First-principles data

We ran DFT-r2SCAN on ScAlGeO (R-3m, #166) and found that its formation energy per atom is -1.65 eV/atom.

We ran DFT-PBE on PbSnS₂ (P2₁/c, #14) (remark: doubtful: it includes the strain energy of another functional's geometry) and found that its formation energy per atom is -0.43 eV/atom.

We ran DFT-r2SCAN on In₃Sb₃P₄As₂ (Cm, #8) (remark: doubtful: it includes the strain energy of another functional's geometry) and found that its formation energy per atom is 0.04 eV/atom.

When Pd₂Si (Fm-3m, #225) is calculated with DFT-PBE, the formation energy per atom is -0.62 eV/atom. In experiments on Pd2Si (P-62m), the formation enthalpy is -240.2 kJ/mol.